Computed values

| compound | symmetry | system | theory | remark | result |
|---|---|---|---|---|---|
| monoclinic HfO2 | P2_1/c, monoclinic | pair made of Ca at the Hf position and the Cu interstitial, in its lowest form at each charge | HSE06 hybrid DFT | not checked against measurements | formation energy change ΔE_form at the VBM for defect charge -1 and a -1.5% hydrostatic change in cell volume 268 meV; formation energy change ΔE_form at the VBM for defect charge -1 and a +1.5% hydrostatic change in cell volume -255 meV; formation energy at -2% (001) biaxial strain relative to the unstrained crystal, charge state -1, Fermi level at the valence band maximum 547 meV; formation energy at +2% (001) biaxial strain relative to the unstrained crystal, charge state -1, Fermi level at the valence band maximum -526 meV; strain-induced shift in formation energy for charge state q = -1 with E_F at the valence band maximum, uniaxial stress along [100], ε = -1% 118 meV; strain-induced shift in formation energy for charge state q = -1 with E_F at the valence band maximum, uniaxial stress along [100], ε = +1% -120 meV |
| wurtzite GaN | - | pair made of As at the N position and Cd at the Ga position, in its lowest form at each charge | HSE06 hybrid DFT | not checked against measurements | ΔE^f (q = 0, hydrostatic, ΔV/V_0 = -1.5%) 447 meV; ΔE^f (q = 0, hydrostatic, ΔV/V_0 = +1.5%) -435 meV; strain-induced shift in formation energy under -2% in-plane biaxial strain on (001), charge state q = 0 785 meV; strain-induced shift in formation energy under +2% in-plane biaxial strain on (001), charge state q = 0 -810 meV; formation energy at -1% strain under [100] uniaxial stress relative to the unstrained crystal, charge state 0, energetically most favourable orientation 99 meV; formation energy at +1% strain under [100] uniaxial stress relative to the unstrained crystal, charge state 0, energetically most favourable orientation -197 meV |